compound; symmetry; case; theory; remark; Bader charge of the Rh atom in charge state 0 [e]; Bader charge of the Rh atom in charge state -1 [e]
zinc blende aluminum monophosphide; F-43m; rhodium at the aluminum position; DFT (r2SCAN); this charge state isn't settled; 0.01; 0.06